* monoclinic In2HfI4Br2 (C2/m, monoclinic): r2SCAN+rVV10 shifted to the HSE06 gap long-wavelength refractive index 2.37, electronic part of the relative permittivity (εel) 5.63, n(589 nm) 2.57, static electronic birefringence 0.090, 589 nm birefringence 0.150, Abbe's number 8.1
* hexagonal CsSnBi (P63mc, hexagonal): r2SCAN shifted to the HSE06 gap + spin-orbit coupling long-wavelength refractive index 4.20, electronic part of the relative permittivity (εel) 17.6, n(589 nm) 3.54, static electronic birefringence 0.893, 589 nm birefringence 0.525, threshold energy for direct absorption of 1 per micrometer 0.25 eV
* MgB2S4 (P21/c): r2SCAN shifted to the HSE06 gap long-wavelength refractive index 2.22, electronic part of the relative permittivity (εel) 4.92, n(589 nm) 2.29, static electronic birefringence 0.045, 589 nm birefringence 0.051, Abbe's number 25
* Li3Co(CO3)(PO4) (P21/m): r2SCAN+U shifted to the HSE06 gap long-wavelength refractive index 1.64, electronic part of the relative permittivity (εel) 2.68, n(589 nm) 1.65, static electronic birefringence 0.089, 589 nm birefringence 0.093, Abbe's number 62
* monoclinic Rb2ThUN4 (P2/m, monoclinic): r2SCAN shifted to the HSE06 gap + spin-orbit coupling long-wavelength refractive index 2.42, electronic part of the relative permittivity (εel) 5.86, n(589 nm) 2.64, static electronic birefringence 0.423, 589 nm birefringence 0.571, threshold energy for direct absorption of 1 per micrometer 2.34 eV
* hexagonal Ba5Cr3O12F (P63, hexagonal): r2SCAN+U shifted to the HSE06 gap long-wavelength refractive index 1.88, electronic part of the relative permittivity (εel) 3.52, n(589 nm) 1.97, static electronic birefringence 0.004, 589 nm birefringence 0.005, threshold energy for direct absorption of 1 per micrometer 2.41 eV
* monoclinic Na2NpO2F4 (C2/m, monoclinic): r2SCAN shifted to the HSE06 gap long-wavelength refractive index 1.59, electronic part of the relative permittivity (εel) 2.54, n(589 nm) 1.61, static electronic birefringence 0.225, 589 nm birefringence 0.231, Abbe's number 52
* LiSGaF (LiSrGaF6): r2SCAN shifted to the HSE06 gap long-wavelength refractive index 1.42, electronic part of the relative permittivity (εel) 2.01, n(589 nm) 1.42, static electronic birefringence 0.003, 589 nm birefringence 0.003, Abbe's number 110
* monoclinic Tl2Ag2TeS4 (C2/m, monoclinic): r2SCAN shifted to the HSE06 gap long-wavelength refractive index 3.59, electronic part of the relative permittivity (εel) 12.9, n(589 nm) 4.67, static electronic birefringence 0.406, 589 nm birefringence 1.254, threshold energy for direct absorption of 1 per micrometer 1.08 eV
* hexagonal CuAuAl2O4 (P-6m2, hexagonal): r2SCAN shifted to the HSE06 gap long-wavelength refractive index 2.48, electronic part of the relative permittivity (εel) 6.15, n(589 nm) 2.76, static electronic birefringence 0.436, 589 nm birefringence 0.712, threshold energy for direct absorption of 1 per micrometer 2.83 eV
* AmB2O4Cl (P-1): r2SCAN shifted to the HSE06 gap long-wavelength refractive index 1.78, electronic part of the relative permittivity (εel) 3.18, n(589 nm) 1.81, static electronic birefringence 0.040, 589 nm birefringence 0.044, Abbe's number 36
* monoclinic CsPbPuS3 (P21/m, monoclinic): r2SCAN+rVV10 shifted to the HSE06 gap long-wavelength refractive index 2.30, electronic part of the relative permittivity (εel) 5.30, n(589 nm) 2.48, static electronic birefringence 0.139, 589 nm birefringence 0.250, threshold energy for direct absorption of 1 per micrometer 2.26 eV
* NiGa2VO6 (C2/c): r2SCAN+U shifted to the HSE06 gap long-wavelength refractive index 2.04, electronic part of the relative permittivity (εel) 4.18, n(589 nm) 2.11, static electronic birefringence 0.238, 589 nm birefringence 0.282, Abbe's number 21
* rhombohedral Ba2InMoO6 (R-3m, rhombohedral): r2SCAN+U shifted to the HSE06 gap long-wavelength refractive index 2.19, electronic part of the relative permittivity (εel) 4.79, n(589 nm) 2.13, static electronic birefringence 0.064, 589 nm birefringence 0.224, threshold energy for direct absorption of 1 per micrometer 1.60 eV
* orthorhombic SbBr3 (Pnma, orthorhombic): r2SCAN+rVV10 shifted to the HSE06 gap long-wavelength refractive index 2.18, electronic part of the relative permittivity (εel) 4.74, n(589 nm) 2.29, static electronic birefringence 0.134, 589 nm birefringence 0.164, Abbe's number 14 [expt.: SbBr3 (orthorhombic): refractive index 1.74 (at 589 nm, 298 K); SbBr3 (phase not stated): size of the birefringence 0.05 (at 589 nm)]
* C16H14N4O3S (P-1): r2SCAN+rVV10 shifted to the HSE06 gap long-wavelength refractive index 1.86, electronic part of the relative permittivity (εel) 3.45, n(589 nm) 1.93, static electronic birefringence 0.511, 589 nm birefringence 0.610, threshold energy for direct absorption of 1 per micrometer 3.65 eV